* cubic ZnO2, -4.5% (001) biaxial strain, out-of-plane dimension fixed: HSE06+BSE E_b (lowest direct exciton) 1.204 eV, photon energy of the first optically allowed exciton resonance 3.514 eV, index of refraction at 589 nm (excitons included) 1.914